First-principles data

With PBEsol+SOC, we obtain for cubic perovskite BaRuO3 (#221) a calculated energy gap of 0.00 eV.

Calculations on BiAlB2O6 (C2) (+3.38% shear strain between [100] and [010]) with LDA yield a m_e* of 0.84 mₑ.

With PBEsol, we obtain for rhombohedral PtAl2SnO6 (#146) a volume of 10.4 Å3/atom.

With LDA, we obtain for rhombohedral NiAu (#166) a near-Fermi-level density of states (DOS, window half-width ≈ 0.2 eV) of 1.304 states/eV per atom, a Fermi-surface average of v_F of 2.838 10⁵ m/s, a near-E_F spin polarization of -60.26 % and a largest local spin magnetic moment μ_spin of 0.356 μ_B.

With HSE06, we obtain for wurtzite MgTe (P63mc) (+3.6% shear strain between [1-100] and [11-20]) a m_e* of 0.18 mₑ.

Calculations on orthorhombic AgFeSnSe4 (#74) (+2% biaxial strain in the (001) plane, other dimensions held) with HSE06 yield a net magnetic moment μ of 0.14 μB/atom.

With PBEsol, we obtain for TaRu6Al5 (Cmmm) a lattice constant a of 4.260 Å, a lattice constant b of 12.72 Å, a length of lattice vector c of 6.014 Å, a density ρ of 9.397 g/cc and a ⟨d_NN⟩ of 2.581 Å.

With r2SCAN, we obtain for 1T-VS2 (P-3m1) a near-Fermi-level density of states (DOS, window half-width ≈ 0.2 eV) of 0.729 states/eV per atom and a Fermi-surface average of v_F of 3.101 10⁵ m/s.